Calculated properties

Si(100)-(2×1), with one H on each dimer atom, carrying the product of Si-H* + Ru(dmpd)2 → Si-Ru(dmpd)* + Hdmpd (with further changes of bonds), reaction RuH(dmpd)* + H2 → RuH2* + Hdmpd, 1.18 nm² cell by rev-vdW-DF2//r2SCAN+rVV10 (remark: not checked against measurements; a higher saddle may lie on the way; includes a rearrangement of the surface; other bonds change too; the precursor's own reaction is doubtful) -> activation barrier from the adsorbed state 0.98 eV
bare Mo(110), H2 adsorbed on a full inhibitor layer of trimethoxy(propyl)silane (bound by Si(nPr)(OMe)3 → SiC5H13O2* + CH2O* + ½ H2; 2.0 per nm²), 1.54 nm² cell by rev-vdW-DF2//r2SCAN+rVV10 (remark: r2SCAN+rVV10 missed its lab check on layers' densities and losses) -> adsorption energy for molecular (undissociated) adsorption, negative if favorable -0.05 eV
amorphous HfO$_2$ with a surface F density of 6.7 nm⁻², Mo(CO)6 adsorbed, 1.19 nm² cell by ωB97M-V//r2SCAN+rVV10 (remark: not checked against measurements; includes a rearrangement of the surface; one patch of a glass that a learned potential made; the slab has a lower form) -> adsorption energy for molecular (undissociated) adsorption, negative if favorable -0.95 eV
hydroxylated monoclinic ZrO2(-111), with 4.5 bridging OH per nm², carrying the product of Ru(C6H6)(chd) → Ru(C6H6)* + chd, reaction Ru(C6H6)* + H2 → RuH(C6H6·H)*, 1.33 nm² cell, gas at 10 Pa by transition-state theory on rev-vdW-DF2//r2SCAN+rVV10 (remark: not checked against measurements; a lower path may exist; with estimated vibrations) -> Arrhenius activation energy of the reaction from the adsorbed state at 250 °C 0.47 eV, lg(k/s⁻¹) for the reaction starting from the adsorbed state, 250 °C 7.4, log10 of the gross forward rate per site in s⁻¹ at 250 °C, not corrected for the reverse reaction -1.1
Ru(0001) with O adatoms occupying 25% of the hcp hollow sites in a (2×2) array, reaction O-[C3H9Si]* + Hf(NMe2)4 → O-Hf(NMe2)3* + [C3H9Si]NMe2 (Hf(NMe2)4 = tetrakis(dimethylamido)hafnium) at a full inhibitor layer of (dimethylamino)trimethylsilane (bound by SiMe3(NMe2) → SiC3H9* + C2H6N*; 1.1 per nm²), 1.76 nm² cell, gas at 10 Pa by transition-state theory on rev-vdW-DF2//r2SCAN+rVV10 (remark: not checked against measurements; a higher saddle may lie on the way; an unconfirmed saddle; with estimated vibrations) -> Arrhenius activation energy of the reaction from the adsorbed state at 250 °C 0.83 eV, lg(k/s⁻¹) for the reaction starting from the adsorbed state, 250 °C 1.7, common logarithm of the rate coefficient for the reverse process (per second) at 250 °C -4.5, log10 of the reactive sticking probability at 250 °C -10.3
a-MoO$_3$ surface (4.1 OH nm⁻²) representing the native oxide of molybdenum, reaction [C4H12NSi]* + Ru(tmm)(CO)3 → [C4H12NSi]Ru(tmm)(CO)2* + CO (Ru(tmm)(CO)3 = tricarbonyl(trimethylenemethane)ruthenium) at a full inhibitor layer of bis(dimethylamino)dimethylsilane (bound by SiMe2(NMe2)2 + H* → SiC4H12N* + C2H7N; 2.0 per nm²), 1.46 nm² cell by r2SCAN+rVV10 (remark: an unconfirmed saddle; one patch of a glass that a learned potential made) -> interatomic distance between the reacting ruthenium and nitrogen atoms at the transition state 2.95 angstrom, interatomic distance between the reacting ruthenium and carbon atoms at the transition state 2.73 angstrom
bare TiN(100), reaction RuO4 → RuO3* + O* at a full inhibitor layer of 2,2,6,6-tetramethyl-3,5-heptanedione (enol) (bound by Hthd → C11H19O2* + ½ H2; 1.7 per nm²), 1.78 nm² cell by r2SCAN+rVV10 (remark: not checked against measurements; its electronic state is in doubt; other bonds change too) -> energy of the adsorbed products relative to the separated reactants -8.89 eV
a-SiO$_2$ (4.1 OH/nm²), reaction O-H* + MoO2Cl2 → O-MoO2Cl* + HCl at a full inhibitor layer of benzoic acid (bound by PhCOOH + OH* → C7H5O2* + H2O; 3.4 per nm²), 1.45 nm² cell by r2SCAN+rVV10 (remark: one patch of a glass that a learned potential made; the slab has a lower form) -> interatomic distance between the reacting hydrogen and chlorine atoms at the transition state 1.38 angstrom, interatomic distance between the reacting molybdenum and oxygen atoms at the transition state 2.03 angstrom, interatomic distance between the reacting oxygen and hydrogen atoms at the transition state 1.47 angstrom, interatomic distance between the reacting molybdenum and chlorine atoms at the transition state 2.72 angstrom